| Crystal | Case | Functional | Result |
|---|---|---|---|
| the second transition state in the aqueous cleavage of the Si-H bond of Si(GeH3)F2-H (a cluster model of SiGe) by water | 3 further explicit waters, in pure water, associative path; at this point: Si-H breaks and H transfer | ωB97M-V/SMD//B3LYP-D4 | Si-H Wiberg bond order (bond to the leaving group) 0.38; intrinsic atomic orbital charge on the central Si 1.52 e; intrinsic atomic orbital charge on the leaving H -0.29 e |
| first transition state in the aqueous cleavage of the Si-H bond of Si(OSiH3)3-H (a cluster model of silicon's native oxide) by water (helped by NH3) | 3 further explicit waters, etchant at 1 mol/L, associative path; at this point: Si-O forms and H transfer | ωB97M-V/SMD//B3LYP-D4 | Si-H Wiberg bond order (bond to the leaving group) 0.83; intrinsic atomic orbital charge on the central Si 1.61 e; intrinsic atomic orbital charge on the leaving H -0.21 e; Si-O Wiberg bond order (forming bond) 0.34 |
| the second transition state in the aqueous oxidation of the Si-H bond of Si(OSiH3)3-H (a cluster model of silicon's native oxide) by ClO⁻ | 3 further explicit waters, etchant at 1 mol/L, multistep oxidation; at this point: H-O forms, Si-H breaks and O-Cl breaks | ωB97M-V/SMD//B3LYP-D4 | Si-H Wiberg bond order (bond to the leaving group) 0.53; intrinsic atomic orbital charge on the central Si 1.69 e; intrinsic atomic orbital charge on the leaving H -0.20 e |
| intermediate in the aqueous cleavage of the Si-H bond of Si(AsH2)(SiH3)(OH)-H (a cluster model of silicon with arsenic) by HF2⁻ | 3 further explicit waters, etchant at 1 mol/L, associative path; at this point: adduct | ωB97M-V/SMD//B3LYP-D4 | Si-H Wiberg bond order (bond to the leaving group) 0.87; intrinsic atomic orbital charge on the central Si 1.00 e; intrinsic atomic orbital charge on the leaving H -0.20 e; Si-F Wiberg bond order (new bond) 0.38 |
| second transition state in the aqueous oxidation of the Si-H bond of SiH2(GeH3)-H (a cluster model of SiGe) by H2O2 | 3 further explicit waters, etchant at 1 mol/L, multistep oxidation; at this point: H-O forms, Si-H breaks and O-O breaks | ωB97M-V/SMD//B3LYP-D4 | Si-H Wiberg bond order (bond to the leaving group) 0.70; intrinsic atomic orbital charge on the central Si 0.71 e; intrinsic atomic orbital charge on the leaving H -0.14 e |
| the intermediate in the aqueous cleavage of the Si-H bond of SiH(SiH3)2-H (a cluster model of silicon) by F⁻ | 3 further explicit waters, etchant at 1 mol/L, associative path; at this point: adduct | ωB97M-V/SMD//B3LYP-D4 | Si-H Wiberg bond order (bond to the leaving group) 0.92; intrinsic atomic orbital charge on the central Si 0.41 e; intrinsic atomic orbital charge on the leaving H -0.16 e; Si-F Wiberg bond order (new bond) 0.26 |
| intermediate in the aqueous cleavage of the Si-H bond of Si(OSiH3)3-H (a cluster model of silicon's native oxide) by water (helped by F⁻) | 3 further explicit waters, etchant at 1 mol/L, associative path; at this point: adduct | ωB97M-V/SMD//B3LYP-D4 | Si-H Wiberg bond order (bond to the leaving group) 0.80; intrinsic atomic orbital charge on the central Si 1.61 e; intrinsic atomic orbital charge on the leaving H -0.25 e |
| intermediate in the aqueous cleavage of the Si-H bond of Si(GeH3)3-H (a cluster model of SiGe) by HF2⁻ | 3 further explicit waters, etchant at 1 mol/L, associative path; at this point: adduct | ωB97M-V/SMD//B3LYP-D4 | Si-H Wiberg bond order (bond to the leaving group) 0.90; intrinsic atomic orbital charge on the central Si 0.49 e; intrinsic atomic orbital charge on the leaving H -0.15 e; Si-F Wiberg bond order (new bond) 0.30 |